Crystal  Space group  Functional  Enthalpy of formation [eV/atom]
pyrochlore V₂Lu₂O₇  Fd3̄m, no. 227  PBE0  -3.15
trigonal UMn₂O₆  P312, no. 149  r2SCAN+U  -2.44